First-principles data

Task: estimate the HSE06 result for CuAlF6 in P-3, No. 147 (remark: doubtful).
Answer: net magnetization 0.08 μ_B/atom